compound, symmetry, functional, remark, result
Pb3Al2F12, P21/c, r2SCAN meta-GGA, -, mean Bader basin volume (Pb) 20.8 Å³; mean Bader basin volume (Al) 3.0 Å³; mean Bader basin volume (F) 13.3 Å³
PdCaSrSi3, "Fmmm, no. 69", r2SCAN meta-GGA, -, nearest neighbours (Pd–Si) 2.35 Å; nearest neighbours (Si–Si) 2.36 Å; nearest neighbours (Ca–Si) 3.25 Å; nearest neighbours (Sr–Pd) 3.26 Å
ordered Ba0.5Ca0.5Ag2, "P6/mmm, no. 191", r2SCAN meta-GGA, -, volume 26.4 Å³/atom
CrPSe2S2, "C2/m, no. 12", r²SCAN+rVV10, -, hole density of states mass 1.6 m_e; effective density of valence states at 300 K 4.8e+19 per cm³; distance to the next valence band of its spin 0.07 eV
TaMgB4, "P6/mmm, no. 191", r2SCAN meta-GGA, -, mean Bader charge (Mg) 1.67 e; mean Bader charge (Ta) 1.57 e; mean Bader charge (B) -0.81 e
RuAs4, P-1, r²SCAN shifted to the HSE06 gap, -, calculated onset above band gap 0.32 eV; onset of direct absorption at 10 per μm 1.81 eV; direct absorption at 589 nm 22 per μm; efficiency of an ideal solar cell 0.5 μm thick by direct absorption 23.5 %
Pd8Fe3, "C2/m, no. 12", r2SCAN meta-GGA, -, elastic constant (C46) 3.6 GPa
Ga3Ti2Zr3, "P6_3/mcm, no. 193", r2SCAN meta-GGA, -, permittivity at 633 nm (ε1) 3.0; permittivity at 633 nm (ε2) 22
Ba3Cr2TaO9, Ama2, r²SCAN+U, -, elastic constant (C11) 310 GPa; elastic constant (C12) 81.1 GPa; elastic constant (C13) 82.3 GPa; elastic constant (C22) 257 GPa; elastic constant (C23) 93.3 GPa; elastic constant (C33) 260 GPa
CaYAgTe2Se, Cmcm, r²SCAN+rVV10, -, nearest neighbours (Ag–Se) 2.65 Å; nearest neighbours (Ag–Te) 2.75 Å; nearest neighbours (Y–Se) 2.97 Å; nearest neighbours (Ca–Se) 3.01 Å
Sn3TeS8, "R-3m, no. 166", r²SCAN+rVV10, -, bulk modulus 34 GPa
Zn2Mg9Ba, "I4_1/amd, no. 141", r2SCAN meta-GGA, "metallic, and in good metals electrons carry most of the heat", bulk over shear modulus 1.20; longitudinal sound speed 5.31 km/s; transverse sound speed 3.34 km/s; mean sound speed 3.68 km/s; Debye temperature 382 K; minimum lattice thermal conductivity 0.81 W/(m K)